Simulation summary

formula	symmetry	case	experimental value	theory	result
H6TiZn	Fm-3m, cubic	-	-	TASK	calculated lowest direct bandgap 1.381 eV
Gd2S3-type O3Y2	Pnma, orthorhombic	+1.6% biaxial strain in the (001) plane, other dimensions held	unstrained O3Y2 (Ia-3): band gap 5.6 eV (approximate)	HSE06 hybrid DFT	calculated lowest direct bandgap 4.343 eV
Mg3Pb4S3Se4	R3m, rhombohedral	+3.38% shear strain between [11-20] and [0001]	-	r2SCAN meta-GGA	calculated lowest direct bandgap 1.284 eV
Sc3AlIn2F14	Imm2	-	-	HSE06 hybrid DFT	calculated lowest direct bandgap 4.757 eV; median ħω of optical transitions 10.11 eV
K2CdCl4	C2/m	-	-	HSE06 hybrid DFT	calculated lowest direct bandgap 5.397 eV
Br2Pb3Te2	C2/m, monoclinic	+0.75% biaxial strain in the (001) plane	-	HSE06 hybrid DFT	calculated lowest direct bandgap 1.605 eV; median ħω of optical transitions 3.542 eV
ordered Sr0.2Ca0.8O	C2/m, monoclinic	-	-	DFT (PBEsol)	calculated lowest direct bandgap 3.692 eV
BiF6Tl	Fm-3m, cubic	-	-	HSE06 hybrid DFT	calculated lowest direct bandgap 4.332 eV; hole eff. mass (directional harmonic avg.) 0.693 m_0
Zn2Sb2O7	C2/m	+2.4% uniaxial strain along [001]	-	r²SCAN50	calculated lowest direct bandgap 6.896 eV
CaFH	P4/nmm, tetragonal	-	-	PBEsol+D3	calculated lowest direct bandgap 2.464 eV
Cs2TlAlCl6	Fm-3m	-	-	HSE06 hybrid DFT	calculated lowest direct bandgap 5.246 eV; Hill shear modulus 7.67 GPa; modulus of elasticity (Hill average) 20.38 GPa; single-crystal elastic constant C11 40.63 GPa; single-crystal elastic constant C12 9.40 GPa; single-crystal elastic constant C44 4.56 GPa
H8N2S2Sn4	C2/c, monoclinic	-	-	evGW0@PBEsol	calculated lowest direct bandgap 3.004 eV